| formula | case | functional | remark | result |
|---|---|---|---|---|
| pristine W(110) | reaction MoOF4 → MoF4* + O* at a full inhibitor layer of bis(dimethylamino)dimethylsilane (bound by SiMe2(NMe2)2 → SiC4H12N* + C2H6N*; 1.3 per nm²), less one molecule per cell,, surface cell area 1.48 nm², p = 10 Pa | transition-state theory on r²SCAN+rVV10 | not checked against measurements; with estimated vibrations | base-10 logarithm of the per-site net rate in s⁻¹ at 250 °C, assuming no competing reactions 4.2; base-10 logarithm of the per-site net rate in s⁻¹ at 400 °C, assuming no competing reactions 4.2; base-10 logarithm of the per-site net rate in s⁻¹ at 550 °C, assuming no competing reactions 4.1 |
| amorphous Al2O3 film surface with an areal OH density of 7.2/nm² | reaction [C6H5N]H* + HfCl4 → [C6H5N]HfCl3* + HCl at a full inhibitor layer of aniline (bound by aniline + OH* → C6H6N* + H2O; 4.5 per nm²), less one molecule per cell,, surface cell area 1.11 nm², p = 10 Pa | transition-state theory on ωB97M-V//r²SCAN+rVV10 | not checked against measurements; one patch of a glass that a learned potential made; the slab has a lower form; with estimated vibrations | base-10 logarithm of the per-site net rate in s⁻¹ at 150 °C, assuming no competing reactions -8.2; base-10 logarithm of the per-site net rate in s⁻¹ at 250 °C, assuming no competing reactions -4.1; base-10 logarithm of the per-site net rate in s⁻¹ at 350 °C, assuming no competing reactions -1.4 |
| pristine Ru(0001) | reaction ethanedithiol → C2H5S2* + H* (by C-H scission; ethanedithiol = 1,2-ethanedithiol), surface cell area 1.01 nm², p = 10 Pa | transition-state theory on rev-vdW-DF2//r²SCAN+rVV10 | this method missed its lab check on sticking probabilities; with estimated vibrations | base-10 logarithm of the per-site net rate in s⁻¹ at 150 °C, assuming no competing reactions 4.4; base-10 logarithm of the per-site net rate in s⁻¹ at 250 °C, assuming no competing reactions 4.4; base-10 logarithm of the per-site net rate in s⁻¹ at 350 °C, assuming no competing reactions 4.3; base-10 logarithm of the per-site net rate in s⁻¹ at 450 °C, assuming no competing reactions 4.3 |
| Co(0001) with 1 ML of H in fcc hollow sites | reaction H2 → H* + H*, surface cell area 0.84 nm², p = 10 Pa | transition-state theory on rev-vdW-DF2//r²SCAN+rVV10 | r2SCAN+rVV10 missed its lab check on barriers; assumes that the H is carried off | base-10 logarithm of the per-site net rate in s⁻¹ at 150 °C, assuming no competing reactions -13.6; base-10 logarithm of the per-site net rate in s⁻¹ at 250 °C, assuming no competing reactions -10.5; base-10 logarithm of the per-site net rate in s⁻¹ at 350 °C, assuming no competing reactions -8.4; base-10 logarithm of the per-site net rate in s⁻¹ at 450 °C, assuming no competing reactions -6.9 |